Simulation summary

KCaBiI6(11-20) slab (P312, trigonal), d_slab = 7.9 Å | PET-OMAD-S (machine-learned potential) | surface energy: 0.15 J/m2
ordered CuIn0.5Al0.5Te2(100) slab (I-4, tetragonal), d_slab = 6.1 Å | r2SCAN+D4 | surface energy: 0.65 J/m2
Sn5HgSe6(010) slab (C2/m, monoclinic), d_slab = 6.3 Å | DFT (PBEsol) | surface energy: 0.51 J/m2
Zr6GeSb2(10-10) slab (P-62m, hexagonal), d_slab = 19.5 Å | r2SCAN meta-GGA | surface energy: 1.57 J/m2
CrB-type SrGe(001) slab, d_slab = 18.6 Å | DFT (PBEsol) | surface energy: 0.64 J/m2
HfZr2Co3(10-10) slab (P-3m1, trigonal), d_slab = 7.7 Å | r2SCAN meta-GGA (remark: doubtful) | surface energy: 2.30 J/m2
ErMn2Si2(100) slab (I4/mmm, tetragonal), d_slab = 5.7 Å | PET-OMat-S (machine-learned potential) | surface energy: 1.98 J/m2
LaIrGe(001) slab (P2_13, cubic), d_slab = 6.5 Å | HSEsol+SOC (remark: doubtful: it includes the strain energy of another functional's geometry) | surface energy: 1.45 J/m2
Ir4Co5(110) slab (I4/mmm, tetragonal), d_slab = 11.0 Å | r2SCAN meta-GGA | surface energy: 2.63 J/m2
Nb4ZnSnC2 (P-6m2), (11-20) surface, 7.9 Å film | r2SCAN+D3(BJ) | surface energy: 2.57 J/m2
Mg3Si2 (P43212), (100) surface, 5.2 Å film | HSE12s (remark: doubtful: it includes the strain energy of another functional's geometry) | surface energy: 0.74 J/m2
Ti2GeO6 (C2/c), (001) surface, 10.1 Å film | DFT (PBEsol) | surface energy: 1.12 J/m2
Pt5NiGe4(010) slab (Amm2, orthorhombic), d_slab = 3.5 Å | HSE06 hybrid DFT (remark: doubtful: it includes the strain energy of another functional's geometry) | surface energy: 0.87 J/m2
Sr2HgAsSb(010) slab (Cmc2_1, orthorhombic), d_slab = 16.7 Å | DFT (PBEsol) | surface energy: 0.69 J/m2
VRh (Cmmm), (100) surface, 14.4 Å film | vdW-DF (remark: doubtful: it includes the strain energy of another functional's geometry) | surface energy: 2.70 J/m2
Rh3Co7(010) slab (Amm2, orthorhombic), d_slab = 12.8 Å | DFT-LDA (remark: doubtful: it includes the strain energy of another functional's geometry) | surface energy: 3.22 J/m2
PdGaO2(10-10) slab (R-3m, rhombohedral), d_slab = 8.4 Å | MACE-MPA-0 (machine-learned potential) | surface energy: 1.41 J/m2
Y4Au3Zn(110) slab (P4/mmm, tetragonal), d_slab = 10.1 Å | HSE06 hybrid DFT (remark: doubtful: it includes the strain energy of another functional's geometry) | surface energy: 1.07 J/m2
TaNiP(010) slab (Pnma, orthorhombic), d_slab = 3.6 Å | HSE06 hybrid DFT (remark: doubtful: it includes the strain energy of another functional's geometry) | surface energy: 2.24 J/m2
TiFeP(10-10) slab (P-62m, hexagonal), d_slab = 5.1 Å | HSE06 hybrid DFT (remark: doubtful: it includes the strain energy of another functional's geometry) | surface energy: 1.50 J/m2
TiRhSi(100) slab (Pnma, orthorhombic), d_slab = 6.2 Å | r2SCAN meta-GGA | surface energy: 2.44 J/m2
NiAs-type MgTe(11-20) slab, d_slab = 6.3 Å | revTPSS (remark: doubtful: it includes the strain energy of another functional's geometry) | surface energy: 0.55 J/m2
Sr2SiO4(010) slab (P2_1/m, monoclinic), d_slab = 14.2 Å | SevenNet-l3i5 (machine-learned potential) | surface energy: 0.59 J/m2
Ba2ZnBi2(100) slab (Cmc2_1, orthorhombic), d_slab = 4.9 Å | DFT (PBEsol) | surface energy: 0.54 J/m2